Calculated properties

formula & symmetry & case & functional & result & experiment \\
\hline
ordered Na$_{1.5}$Li$_{1.5}$Sb & P$\bar{6}$m2, #187 & - & BLYP+D3(BJ) & computed bandgap energy 1.25 eV & - \\
half-Heusler NiScSb & - & +2.25% biaxial strain in the (001) plane & vdW-DF-cx & atomic volume 19.2 A^3/atom & - \\
zinc-blende Si$_{0.5}$Ge$_{0.5}$ & F$\bar{4}$3m, #216 & -0.5% biaxial strain in the (001) plane & GLLB-SC & computed bandgap energy 0.86 eV & Si0.5Ge0.5 (alloy, amorphous): optical gap = 1.45 eV (film, hydrogenated a-Si,Ge:H, about 50 at.% Ge, glow discharge, Tauc plot) \\
ZnSe & - & - & HSE06@PBE & computed direct band gap 2.363 eV & band gap = 2.8 eV (bulk) \\
Al$_2$InP$_2$N & P3m1, #156 & - & HSEsol & computed bandgap energy 0.70 eV & - \\
AlBP$_2$ & P$\bar{4}$m2, #115 & +2% uniaxial strain along [100] & DFT-PBEsol & atomic volume 15.9 A^3/atom & - \\
NaGe$_2$ & P$\bar{3}$m1, #164 & - & DFT (LDA) & atomic volume 22.3 A^3/atom & - \\
c-BP & - & +2.4% biaxial strain in the (001) plane, other dimensions held & PBE0 & computed bandgap energy 2.37 eV & unstrained BP (F-43m): band gap = 2.1 eV \\